First-principles data

r²SCAN predicts that an O atom (bonded to 1 In, 1 Ga and 1 Zn at 1.85 to 2.19 Å) in amorphous InGaZnO4 with a low mass density of 4.75 g cm⁻³ (sample 1, generated by quenching, no defect introduced) (remark: such values missed their lab check; a learned potential made the glass) has a ¹⁷O C_Q of 4.64 MHz and an EFG asymmetry parameter η of 0.31. rev-vdW-DF2//r2SCAN+rVV10 gives the reaction Ru(dmbd)(CO)3 → Ru(dmbd)(CO)2* + CO* (Ru(dmbd)(CO)3 = tricarbonyl(2,3-dimethylbutadiene)ruthenium) at a full inhibitor layer of butanal (bound by butanal → C4H7O* + ½ H2; 5.6 per nm²), less one molecule per cell, on clean (100)-oriented TiN surface (A = 1.78 nm² per cell) (remark: not checked against measurements; a spectator ligand has slipped on or left its metal; a structure isn't fully relaxed) a final-state energy with products adsorbed, relative to reactants at infinite separation of 1.50 eV. PBEsol ΔSCF on r2SCAN geometries predicts that the complex formed by a vacancy on the tungsten sublattice and a carbon dopant on a sulfur site in 2H-tungsten(IV) sulfide (2H polytype, at the measured lattice, charge -2, atom: S with 1 C at 1.79 Å and 2 W at 2.42 to 2.43 Å, 1.8 Å from the defect) (remark: such values missed their lab check, which had only other elements) has a binding-energy shift of the S 2p photoemission peak from its position in the defect-free material of -0.17 eV. r2SCAN+rVV10 gives Cd-for-In substitution in a freestanding monolayer of InSe (remark: a lower bound, as the guest's own compounds aren't counted; not checked against measurements) an In-rich formation energy for charge state q = 0, with cadmium supplied from its hcp metal of 1.08 eV and a Se-rich formation energy for charge state q = 0, with cadmium supplied from its hcp metal of -0.12 eV.